Formula  Symmetry  System  Method  Result
monoclinic InGa₃Al₄N₂As₆  Cm  -  r²SCAN  hole effective mass m_h* harmonically averaged over directions 0.236 m0
orthorhombic TiBr₂Cl  Amm2  (100) plane strained biaxially by -1%  HSE06+D3  volume 28 Å^3/atom